Computed values

MACE-MPA-0 (machine-learned potential) run on cubic PbSrHfTiO6 (space group F-43m) finished: lowest q = 0 optical phonon frequency ν_opt (minus sign if imaginary) = -122.5 1/cm
MACE-MPA-0 (machine-learned potential) run on orthorhombic Al3P2As (space group Imm2) finished: lowest q = 0 optical phonon frequency ν_opt (minus sign if imaginary) = 115.8 1/cm
PET-MAD-S 1.6 (machine-learned potential) run on cubic Li2CuBi (space group Fm-3m), at 8 GPa finished: lowest q = 0 optical phonon frequency ν_opt (minus sign if imaginary) = 59.77 1/cm
Vashishta (force field) run on wurtzite carborundum finished: lowest q = 0 optical phonon frequency ν_opt (minus sign if imaginary) = 262.9 1/cm
DFT (LDA) run on CuAu-ordered InGaP2 (space group P-4m2) finished: lowest q = 0 optical phonon frequency ν_opt (minus sign if imaginary) = 78.78 1/cm
DFT-PBEsol run on MgCd2Te3 (space group P3m1), +2% biaxial strain in the (0001) plane finished: lowest q = 0 optical phonon frequency ν_opt (minus sign if imaginary) = 24.22 1/cm
DFT-PBEsol run on rhombohedral TlCu3O2 (space group R-3m) finished: lowest q = 0 optical phonon frequency ν_opt (minus sign if imaginary) = 64.99 1/cm
DFT-PBEsol run on β-elemental tin finished: lowest q = 0 optical phonon frequency ν_opt (minus sign if imaginary) = 47.68 1/cm